Simulation summary

We ran r²SCAN on intergranular diffusion of silicon along the Σ5(310)[001] symmetrical tilt boundary of bcc molybdenum (remark: this method missed its lab check) and found that its segregation energy from its most stable site in bulk Mo (negative if bound) is -0.58 eV.